Simulation summary

compound; system; method; remark; harmonic vibrational frequency of the O-H stretch [cm-1]; length of the O–H bond [Å]; Bader charge of the hydrogen atom [e]
H_i in low-density a-InGaZnO₄ (ρ = 5.53 g/cm³); q = -1, O–H group with O–Zn = 2.02, 2.06, 2.10 Å and H···O = 2.63 Å to the next O; r2SCAN; "a learned potential made the glass; this method's wavenumbers just missed their lab check"; 3644; 0.972; 0.59